Computed values

With HSE06, we obtain for Cd4SiS6 in Cc, No. 9 a calculated Eg of 2.56 eV. Experiment gives it a band gap of 2.75 eV (monoclinic).

With HSE06, we obtain for Hf15RuO32 in P1 a calculated Eg of 2.37 eV.